scalar-relativistic MP2 predicts that the As + Pb system (two neutral atoms in free space) (lowest electronic state found, classical scattering by the repulsive part of the potential, by centre-of-mass energy) (remark: not checked against measurements) has a momentum-transfer cross section (at 100 eV) of 5.00 Å² and a momentum-transfer cross section (at 300 eV) of 3.26 Å². r2SCAN+rVV10//rev-vdW-DF2 predicts that the breakdown of surface-bound SiH₂CH₃ to adsorbed CH₃ and SiH₂ fragments on (010)-oriented ScSi (Sc/Si surface termination, unit cell edges c < a < b) (remark: the same calculation in rev-vdW-DF2 missed its lab check; the program warned about an electronic state) has an activation barrier from the adsorbed reactant of 0.69 eV.